DFT results

Compound & Space group & Theory & Result \\
\hline
ScNi2In & Pmma & r2SCAN meta-GGA & hyperbolic bandwidth 0.00 eV; mean imaginary part of the interband dielectric function from 800 to 2500 nm 35 \\
Ba2HoPaSb4 & P2/m & r2SCAN+rVV10 & V/N 35 Å³/atom \\
Ba14Au6N3 & P3m1 & r2SCAN meta-GGA & electron occupation of the 5p subshell per barium atom 6.0; occupied Ba 5p band center relative to the Fermi level -14.17 eV; electron occupation of the 5d subshell per gold atom 9.9; occupied Au 5d band center relative to the Fermi level -4.62 eV; electron occupation of the 2p subshell per nitrogen atom 4.7; occupied N 2p band center relative to the Fermi level -2.06 eV \\
VSeS & R-3m & r2SCAN+rVV10 & electric field gradient (EFG) V$_{zz}$ at vanadium nuclei -3.85 ×10²¹ V/m²; asymmetry parameter of the electric field gradient at V 0.00; magnitude of the V quadrupole coupling constant 4.85 MHz; frequency of the uppermost V NQR line 1.04 MHz; electric field gradient (EFG) V$_{zz}$ at selenium nuclei -13.3 ×10²¹ V/m²; asymmetry parameter of the electric field gradient at Se 0.00 \\